Simulation summary

Calculations on orthorhombic Zn2IrCa [Cmcm] with DFT-r2SCAN yield a PDOS(EF) of calcium 3d orbitals per eV per atom of Ca of 0.35, a PDOS(EF) of iridium 5d orbitals per eV per atom of Ir of 0.51 and a PDOS(EF) of zinc 3d orbitals per eV per atom of Zn of 0.012.
Calculations on Rb2CuAuBr6 [I4/mmm] with r²SCAN+rVV10 yield a mn* parallel to the (001) plane of 0.19 mₑ.
With DFT-r2SCAN, we obtain for tetragonal PdCdF4 [I4/mcm] an E_form of -1.93 eV/atom.
With r²SCAN shifted to the HSE06 gap, we obtain for triclinic Rb2H7P3O9 [P-1] a n∞ of 1.50, an electronic part of the relative permittivity (εel) of 2.24, a real part of the complex refractive index at 589 nm of 1.51, a long-wavelength refractive-index anisotropy of 0.037, a birefringence value (Δn) at λ = 589 nm of 0.038 and a reciprocal dispersive power of 73.